DFT results

SnPb4CGe4 (I-4m2)
functional: SevenNet-l3i5 (machine-learned potential)
remark: without LO-TO splitting
highest optical phonon frequency at Γ: 388 1/cm